Calculated properties

An O atom (bonded to 2 Si at 1.61 to 1.68 Å with an angle of 134°; 3.3 Å from the defect's centre; 0.8 Å into the amorphous SiO2 from the interface) at a Si dangling bond (backed by three Si) (charge -1; 0.5 Å into the Si0.75Ge0.25 from the interface) in a stack of SiO2 on Si0.75Ge0.25(001) strained to Si was studied in r2SCAN ΔSCF on HSE06 geometries (remark: atoms' shifts narrowly missed their lab check; one small model of the interface; the alloy is an ordered stand-in), where its O 1s BE shift (reference: mean peak position inside the amorphous SiO2, defect absent) equals -1.69 eV.